{"formula": "CaMnP4O12", "sg": "C2/c", "xc": "r2SCAN+U", "elastic shear modulus [GPa]": 27, "E [GPa]": 69}
{"formula": "BaAlSi", "sg": "P63/mmc, No. 194", "xc": "r2SCAN meta-GGA", "elastic shear modulus [GPa]": 41, "E [GPa]": 97}
{"formula": "PKU-5 (Al4B6O15)", "xc": "r2SCAN meta-GGA", "elastic shear modulus [GPa]": 80, "E [GPa]": 195}
{"formula": "SrCaTeSe", "sg": "R3m, No. 160", "xc": "r2SCAN+rVV10", "elastic shear modulus [GPa]": 29, "E [GPa]": 71}
{"formula": "Lu2HfO5", "sg": "Pnma, No. 62", "xc": "r2SCAN meta-GGA", "elastic shear modulus [GPa]": 73, "E [GPa]": 189}
{"formula": "Ca24Sn3PoO32", "sg": "Pm-3m, No. 221", "xc": "r2SCAN meta-GGA", "elastic shear modulus [GPa]": 69, "E [GPa]": 171}
{"formula": "RbAlTe2", "sg": "I4/mcm", "xc": "r2SCAN+rVV10", "elastic shear modulus [GPa]": 15, "E [GPa]": 36}
{"formula": "Zr2NiSi4SbTe", "sg": "P4mm, No. 99", "xc": "r2SCAN meta-GGA", "elastic shear modulus [GPa]": 49, "E [GPa]": 113}
{"formula": "Sc15Co16Ni17", "sg": "F-43m, No. 216", "xc": "r2SCAN meta-GGA", "elastic shear modulus [GPa]": 52, "E [GPa]": 138}
{"formula": "SnGeClF3", "sg": "P213", "xc": "r2SCAN+rVV10", "elastic shear modulus [GPa]": 10, "E [GPa]": 26}
{"formula": "RbKHfO2(O2)", "sg": "P21/c, No. 14", "xc": "r2SCAN meta-GGA", "elastic shear modulus [GPa]": 18, "E [GPa]": 47}
{"formula": "CaCuMnO4", "sg": "Pmc21", "xc": "r2SCAN+U", "elastic shear modulus [GPa]": 63, "E [GPa]": 167}
{"formula": "Pd3Te4", "sg": "C2/m, No. 12", "xc": "r2SCAN meta-GGA", "elastic shear modulus [GPa]": 24, "E [GPa]": 66}
{"formula": "Ba4Th3O10", "sg": "Pbca", "xc": "r2SCAN meta-GGA", "elastic shear modulus [GPa]": 43, "E [GPa]": 114}
{"formula": "VFe6Si6", "sg": "Immm, No. 71", "xc": "r2SCAN meta-GGA", "elastic shear modulus [GPa]": 113, "E [GPa]": 276}
{"formula": "MgNiIr5CdB2", "sg": "Cmmm, No. 65", "xc": "r2SCAN+U", "elastic shear modulus [GPa]": 89, "E [GPa]": 237}
{"formula": "MgScGaO4", "sg": "P2/m, No. 10", "xc": "r2SCAN meta-GGA", "elastic shear modulus [GPa]": 75, "E [GPa]": 197}
{"formula": "monoclinic aluminum niobate", "xc": "r2SCAN meta-GGA", "elastic shear modulus [GPa]": 82, "E [GPa]": 216}
{"formula": "RbGa4O(OH)3F8", "sg": "P1", "xc": "r2SCAN meta-GGA", "elastic shear modulus [GPa]": 40, "E [GPa]": 101}
{"formula": "MgMo3Se4", "sg": "P-1, No. 2", "xc": "r2SCAN meta-GGA", "elastic shear modulus [GPa]": 34, "E [GPa]": 85}
{"formula": "NiIrGe2", "sg": "P21/m, No. 11", "xc": "r2SCAN meta-GGA", "elastic shear modulus [GPa]": 80, "E [GPa]": 208}
{"formula": "strontium pyroantimonate", "sg": "Fd-3m, No. 227", "xc": "r2SCAN meta-GGA", "elastic shear modulus [GPa]": 93, "E [GPa]": 230}
{"formula": "Re9Al8Si10", "sg": "I4mm, No. 107", "xc": "r2SCAN meta-GGA", "elastic shear modulus [GPa]": 172, "E [GPa]": 412}
{"formula": "Pt6SnSb", "sg": "P4mm", "xc": "r2SCAN meta-GGA", "elastic shear modulus [GPa]": 51, "E [GPa]": 142}
{"formula": "ilmenite-type MgSnO3", "sg": "R-3", "xc": "r2SCAN+rVV10", "elastic shear modulus [GPa]": 86, "E [GPa]": 220}
{"formula": "Ni2RuWRe2O11F", "sg": "P-1, No. 2", "xc": "r2SCAN meta-GGA", "elastic shear modulus [GPa]": 91, "E [GPa]": 238}
{"formula": "Zr5Pd5Cu2Au8", "sg": "P2/c, No. 13", "xc": "r2SCAN meta-GGA", "elastic shear modulus [GPa]": 48, "E [GPa]": 132}
{"formula": "titanium pyroarsenate", "sg": "P21/c, No. 14", "xc": "r2SCAN meta-GGA", "elastic shear modulus [GPa]": 37, "E [GPa]": 80}
{"formula": "BaPdO2", "sg": "Pnma", "xc": "r2SCAN meta-GGA", "elastic shear modulus [GPa]": 26, "E [GPa]": 69}
{"formula": "SrTaF7", "sg": "P21/m, No. 11", "xc": "r2SCAN meta-GGA", "elastic shear modulus [GPa]": 31.2, "E [GPa]": 79.5}
{"formula": "La2Pd2S", "sg": "P-3m1, No. 164", "xc": "r2SCAN meta-GGA", "elastic shear modulus [GPa]": 19, "E [GPa]": 52}
{"formula": "Lu6ThZr20C26", "sg": "Fm-3m, No. 225", "xc": "r2SCAN meta-GGA", "elastic shear modulus [GPa]": 135, "E [GPa]": 328}